Calculations on a surface O atom (bonded to H and Si, and to Hf of the adsorbate; donating an H bond to O; 0.1 Å above the adsorbate-free surface's top heavy atom; one of 2 alike) beside intact adsorbed HfCl4 on OH-terminated α-quartz SiO2(0001) with 9.7 OH nm⁻² as geminal silanols (adsorption density 0.70 nm⁻²) with r²SCAN+rVV10 yield a bond length O-H of 0.99 Å, a bond length O-Si of 1.68 Å, a bond length O-Hf (to the adsorbate) of 2.29 Å and a hydrogen-bond length from H to its acceptor (donated to O) of 1.94 Å.
With r²SCAN+rVV10, we obtain for an O atom (in Cl2HHfO; bonded to H and Hf, and to Hf of the surface) of the adsorbed product of the step O-HfCl3* + H2O → O-HfCl2(OH)* + HCl (earlier: HfCl4 binds at O-H and loses Cl as HCl) on OH-terminated m-HfO2(-111) (terminal OH: 2.3 nm⁻², bridging OH: 2.3 nm⁻²) (adsorption density 0.76 nm⁻²) (remark: the product may have lower forms) a bond length O-H of 0.97 Å, a bond length O-Hf of 2.08 Å, a bond length O-Hf (to the surface) of 2.18 Å and a height above the adsorbate-free surface's top heavy atom of 0.5 Å.
Calculations on a surface O atom (bonded to H and 2 Al, and to Hf of the adsorbate; donating an H bond to O; 1.3 Å below the adsorbate-free surface's top heavy atom) beside intact adsorbed HfBr4 on amorphous Al2O3 bearing 7.2 OH groups per square nanometer (adsorption density 0.90 nm⁻²) with r²SCAN+rVV10 (remark: one small patch, and a learned potential made the glass; the surface is metastable, as it has a lower form; a bond of the surface opens) yield a bond length O-H of 1.00 Å, a shortest bond length O-Al of 1.88 Å, a longest bond length O-Al of 1.92 Å, a bond length O-Hf (to the adsorbate) of 2.38 Å and a hydrogen-bond length from H to its acceptor (donated to O) of 1.76 Å.